Q: What does DD-r2SCAN give for the point defect Pd(Si) in alpha-quartz silica (spin state with total moment 2 μB for defect charge 0 and 1 μB for defect charge -1, metastable form of the defect at charge -1) (remark: the spin is unsure; a lower state was found; such barriers missed their lab check, and real ones can be far lower)?
A: The hole capture barrier from Marcus theory (initial charge state -1) is 1.88 eV.

Q: What does r2SCAN give for Mn on Hf's site in monoclinic HfO2 (space group P21/c) (net spin 4 μB at charge -1 and 5 μB at charge -2) (remark: the host also self-traps holes; such barriers missed their lab check, and real ones can be far lower)?
A: The hole capture barrier from Marcus theory (initial charge state -2) is 0.25 eV.

Task: estimate the DD-r2SCAN result for the Sb(Si)–Vac(Si) pair in diamond cubic silicon (spin state with total moment 1 μB for defect charge 0 and 0 μB for defect charge -1, metastable form of the defect at charge 0) (remark: the spin is unsure; may be a broken-symmetry spin state; it has rearranged away from the named sites; a lower electronic state was found; other motions may carry the capture; the carrier moves to other atoms on the way, and a lower barrier may exist; a real capture probably passes through an excited state; one vibration describes it poorly; such barriers missed their lab check, and real ones can be far lower).
Answer: hole capture barrier from Marcus theory (initial charge state -1) 0.11 eV

Q: What does HISS give for interstitial W in wurtzite GaN (space group P63mc) (net spin 0 μB at charge +6 and 1 μB at charge +5, in a metastable form at charge +5) (remark: the same atoms are lower as another defect; an unsure charge correction; such barriers missed their lab check, and real ones can be far lower)?
A: The Marcus electron-capture barrier, q = +6 is 2.26 eV, the classical hole capture barrier at charge +5 from the configuration coordinate diagram is 0.02 eV and the hole capture barrier from Marcus theory (initial charge state +5) is 0.01 eV.